Calculated properties

## EuAg4Sb2 (R-3m)
HSE06 results
theoretical Eg: 0.0 eV

## cubic SrInSn4 (F-43m)
r2SCAN results
ε1 at 633 nm: -21
imaginary part of the dielectric function at 633 nm: 22

## CdZnSeS (P3m1)
r2SCAN results
S 3p PDOS per atom integrated over occupied states: 5.2
barycentre of the filled part of the S 3p band referenced to the valence band edge Ev: -2.96 eV

## orthorhombic LaYIrGa (Amm2)
r2SCAN results
400–700 nm absorption cross section per volume of a sphere in water in the small-particle limit: 19 μm²/μm³
700–1350 nm absorption cross section per volume of a sphere in water in the small-particle limit: 5.6 μm²/μm³